Within SevenNet-0 (machine-learned potential), CsRbLiCdF6 (F-43m) (remark: doubtful: the cell and its end members may not have kept one structure) is found to have a mixing energy relative to Rb2LiCdF6 and Cs2LiCdF6 in the Fm-3m structure of 3.562 meV/atom.